crystal & functional & Cu-I distance (reacting bond in the first reactant) [Å] & Cu-I Mayer bond order (reacting bond in the first reactant) & Hirshfeld charge on the Cu in the first reactant [e] & Al-Cl distance (reacting bond in the second reactant) [Å] & Al-Cl Mayer bond order (reacting bond in the second reactant) & Hirshfeld charge on the Al in the second reactant [e] \\
\hline
gas-phase ligand-exchange reaction CuI + Al(CH3)2Cl → CuCl + Al(CH3)2I & ωB97X-D3(BJ) & 2.37 & 1.04 & 0.36 & 2.11 & 1.14 & 0.58 \\